Q: What does hybrid DFT (HSE06) give for an O vacancy near the interface of Hf0.5Zr0.5O2/SiO2 on the (001) surface of Si (2.3 Å into the amorphous SiO2 from interface 3, the second interface of SiO2 with Hf0.5Zr0.5O2, at a site bonded to 2 Si) (remark: one site in one model)?
A: The net spin polarization N↑ − N↓ in charge state +2 is 0.00 μ_B and the R_min(Si-Si) across the vacancy (charge +2) is 6.16 Å.

Task: estimate the HSE06 (relaxed in HSE06) result for an interstitial N2 molecule in amorphous InGaZnO4 of low density (5.24 g/cm³) (at a site beside a void where it rests at charge 0 as an N2 molecule, with N bonded to Zn at 2.26 Å, and N bonded to no metal, Fermi level at the conduction band minimum, against N2 gas) (remark: a learned potential made the glass; not checked against measurements; without dispersion; one site in one model).
Answer: formation energy at charge 0 0.21 eV

Task: estimate the r2SCAN on HSE06 geometries result for B on Si's site next to B on Si's site in 4H-SiC (P63mc) (4H polytype, charge -1, spin 1/2, on the hexagonal site of Si and the hexagonal site of Si, about C1 symmetry, nucleus: C with 1 B at 1.67 Å and 2 Si at 1.87 Å, with the most spin).
Answer: atomic spin population (Voronoi partitioning) 0.586 electrons

Task: estimate the ωB97M-V//ωB97X-D3(BJ) result for gaseous FeH(CO)2 (name: dicarbonylhydridoiron) (remark: not checked against measurements; unsure, as CCSD(T) disagrees; a ground state's spin is unsure; spin-contaminated).
Answer: AEA 1.48 eV

Task: estimate the HSE06 on r2SCAN+rVV10 geometries result for Sr-doped orthorhombic Pbcn HfO2 with 3.12% of cation sites doped and charge-compensating O vacancies on 1.56% of O sites (lattice-matched to the polar phase's (001) plane under -3% biaxial strain, own minimum-energy orientation, cation disorder from a single Hf31SrO63 SQS) (remark: not checked against measurements).
Answer: E_HOMO − E_HOMO(polar Pca2_1 film), anion-aligned -0.25 eV and E_CBM − E_CBM(polar Pca21 film), aligned at the anions -0.41 eV

Task: estimate the hybrid DFT (HSE06) result for interstitial N in BN (F-43m) (charge 0, spin 1/2, about D2 symmetry, nucleus: N with 4 B at 1.53 to 1.58 Å, 2.24 Å from the atom with the most spin, mean of 4 alike).
Answer: ¹⁴N Fermi contact hyperfine constant 11.2 MHz, ¹⁴N anisotropic hyperfine constant b (A∥ = a + 2b) 2.21 MHz, e²Qq/h (¹⁴N) -0.63 MHz, nuclear quadrupole coupling asymmetry η 0.61, atomic spin population (Voronoi partitioning) 0.035 electrons and s-orbital spin population in the atom's PAW sphere 0.004 electrons

Q: What does DFT (r2SCAN) give for H(i)-H(i) in baddeleyite-type hafnia (spin-polarized, total moment 0 μB at charge state 0 and 1 μB at charge state -1) (remark: one charge is never the lowest (negative U); one vibration describes it poorly; one charge would lose its carrier to a band; from an extrapolated curve; such values missed their lab check)?
A: The dimensionless Huang–Rhys coupling constant S for the defect relaxing in charge state -1 from its charge 0 geometry is 16.

Task: estimate the rev-vdW-DF2 result for the reaction CHCHCHCC* → CHCHCH* + C2* on Ni-terminated δ-Ni2Si(100) (axes b < a < c) (remark: not checked against measurements).
Answer: energy of reaction with all species adsorbed separately 0.35 eV